GLLB-SC run on bulk Janus 3R-MoSSe, (0001) in-plane biaxial strain of +2%, no out-of-plane cell relaxation finished: theoretical smallest direct gap = 1.677 eV
GW (G₀W₀@PBE) run on SiSSe (space group P3m1) finished: theoretical smallest direct gap = 2.289 eV